DFT results

Ca2SiB2O7 [P-421m], ion: Mn2+ by r2SCAN+U, scaled to measurement -> r2SCAN+U-derived photon energy of Mn(II) emission 2.07 eV
BaSrPb [No. 62] by r²SCAN -> V/N 42 Å^3/atom
RbCoF4 [P-62m] by r2SCAN+U -> V/N 16 Å^3/atom
Co2OF3 [No. 164] by r2SCAN+rVV10 -> theoretical minimum vertical gap between the valence and conduction bands 0.07 eV
Na2Li2SrP2 [No. 166] by LAK -> theoretical electronic band gap 1.8 eV
Rb2Be3(CN2)4 [No. 5] by a fit to the RPA's screening (on r2SCAN's bands) -> inverse screening length 1.31 Å⁻¹
Na3PdH5 [P4/mbm] by r²SCAN -> net magnetic moment μ 0.0 μB per atom
SeO2 [P42/mbc], temperature: 300 by Boltzmann equation in PET-MAD, on a structure that the potential relaxed and DFT didn't -> coherence fraction κC/κL at 300 K (MLIP, BTE) 15 %, τ_4ph⁻¹/τ_tot⁻¹ for heat-carrying phonons at T = 300 K (machine-learned potential, Boltzmann equation) 17 %, mean free path above which phonons carry half of the heat at 300 K (Boltzmann transport, machine-learned potential) 3.7 nm, lattice thermal conductivity along the a axis at 300 K from the Boltzmann transport equation with a machine learning interatomic potential 1.21 W/m·K, bb component of the lattice thermal conductivity tensor at 300 K (BTE with MLIP force constants) 1.21 W/m·K, lattice thermal conductivity along the c axis at 300 K (BTE, MLIP) 3.48 W/m·K